Calculated properties

BiPTe₂ (space group P3m1, #156) / rev-vdW-DF2 / calculated bandgap energy 0.0 eV
MoMn5Ir2 (space group Amm2), +0.8% biaxial strain in the (010) plane / PBE / calculated bandgap energy 0.0 eV
Ge3Sn3N8 (space group P-6) / HSE06 / calculated bandgap energy 1.8 eV
GeSnSTe (space group P4/mmm), at 8 GPa / SCAN / calculated bandgap energy 0.0 eV